Simulation summary

## barium calcium sulfide (Ba₃CaS₄) (P4/mmm, no. 123)
DFT-r2SCAN results
B0: 47 GPa

## Ta₄Nb₄Mo intermetallic (I4/mmm, no. 139)
PET-OMat-S (machine-learned potential) results
B0: 184 GPa

## Sc₄NiAu₂Ga intermetallic (R3̄m, no. 166)
MACE-MPA-0 (machine-learned potential) results
mean atomic volume: 18.7 Å³/atom

## As₄Bi₅S (Immm, no. 71)
DFT-PBEsol results
density of states within about 0.2 eV of the Fermi energy: 0.446 states/eV per atom